First-principles data

Q: What does r2SCAN give for Sr2PdZnN (P21/m)?
A: The absorptive part of the interband relative permittivity at 0.5 eV is 9.0, the absorptive part of the interband relative permittivity at 0.75 eV is 5.8, the absorptive part of the interband relative permittivity at 1 eV is 5.8, the absorptive part of the interband relative permittivity at 1.25 eV is 2.7, the absorptive part of the interband relative permittivity at 1.5 eV is 3.2 and the absorptive part of the interband relative permittivity at 2 eV is 9.0.

Task: estimate the r2SCAN result for fluorite-type thulium dihydride.
Answer: absorptive part of the interband relative permittivity at 0.5 eV 0.00, absorptive part of the interband relative permittivity at 0.75 eV 0.00, absorptive part of the interband relative permittivity at 1 eV 0.00, absorptive part of the interband relative permittivity at 1.25 eV 0.00, absorptive part of the interband relative permittivity at 1.5 eV 0.00 and absorptive part of the interband relative permittivity at 2 eV 0.00

Task: estimate the r2SCAN result for Ca2TlN (No. 63).
Answer: absorptive part of the interband relative permittivity at 3 eV 11 and absorptive part of the interband relative permittivity at 5 eV 4.2

Q: What does r2SCAN give for Mg3Pd12Sb (P4/mmm)?
A: The absorptive part of the interband relative permittivity at 3 eV is 11 and the absorptive part of the interband relative permittivity at 5 eV is 5.2.

Q: What does r2SCAN give for Ca$_{3}$Ga$_{8}$ (Immm)?
A: The absorptive part of the interband relative permittivity at 3 eV is 17 and the absorptive part of the interband relative permittivity at 5 eV is 6.7.

Q: What does r2SCAN give for Sc$_{3}$Si$_{5}$ (Fdd2)?
A: The absorptive part of the interband relative permittivity at 0.5 eV is 46, the absorptive part of the interband relative permittivity at 0.75 eV is 39, the absorptive part of the interband relative permittivity at 1 eV is 33, the absorptive part of the interband relative permittivity at 1.25 eV is 34, the absorptive part of the interband relative permittivity at 1.5 eV is 28 and the absorptive part of the interband relative permittivity at 2 eV is 23.

Q: What does r2SCAN give for BaMg2PtGa (P4/mmm)?
A: The absorptive part of the interband relative permittivity at 3 eV is 16 and the absorptive part of the interband relative permittivity at 5 eV is 4.0.

Task: estimate the r2SCAN result for Y$_{3}$Cu$_{9}$Zn$_{2}$ (Immm).
Answer: absorptive part of the interband relative permittivity at 3 eV 8.2 and absorptive part of the interband relative permittivity at 5 eV 5.0